| Compound | Space group | Theory | Result |
|---|---|---|---|
| ordered Sr$_{1.5}$Ca$_{0.5}$Zn | P4/mmm | HSE06 | elastic constant C33 33.24 GPa; elastic constant C44 15.41 GPa; Poisson's ratio (Hill average) 0.210; longitudinal speed of sound in a polycrystal 3.414 km/s; transverse speed of sound in a polycrystal 2.069 km/s; elastic Debye temperature 204.7 K |
| Zn$_{3}$CuSc$_{3}$Si$_{2}$ | P$\bar{6}$2m | PBEsol | elastic constant C33 190.6 GPa; elastic constant C44 99.71 GPa; Poisson's ratio (Hill average) 0.220; longitudinal speed of sound in a polycrystal 6.326 km/s; transverse speed of sound in a polycrystal 3.792 km/s; elastic Debye temperature 497.9 K |
| Al$_{4}$NP$_{2}$Sb | P$\bar{4}$m2 | HSE03 | elastic constant C33 117.8 GPa; elastic constant C44 55.52 GPa; Poisson's ratio (Hill average) 0.275; Vickers hardness (empirical estimate) 7.419 GPa; longitudinal speed of sound in a polycrystal 6.897 km/s; transverse speed of sound in a polycrystal 3.840 km/s |
| PdCaO$_{3}$ | P6$_{3}$22 | PBEsol | elastic constant C33 302.5 GPa; elastic constant C44 49.93 GPa; Poisson's ratio (Hill average) 0.310; longitudinal speed of sound in a polycrystal 5.902 km/s; transverse speed of sound in a polycrystal 3.099 km/s; elastic Debye temperature 434.6 K |